| Crystal | Space group | Theory | Remark | Result |
|---|---|---|---|---|
| ZnPbSi | P63/mmc | PBE | - | cell volume per atom 22 Å³/atom |
| CoPt2Ni | Cmmm | r2SCAN | not the ground state | DOS near EF (about ±0.4 eV) 0.923 states/eV per atom; maximum spin magnetic moment on a single atom 2.145 μ_B |